{"formula": "hexagonal TaCu2", "sg": "P6/mmm, no. 191", "xc": "PBEsol", "bulk elastic modulus [GPa]": 195}
{"formula": "rhombohedral AgInSe2", "sg": "R-3m, no. 166", "xc": "r2SCAN+rVV10", "electronic DOS in a window of about ±0.2 eV centered on the Fermi energy [states/eV per atom]": 0.227, "Fermi velocity averaged over the Fermi surface [10⁵ m/s]": 3.640}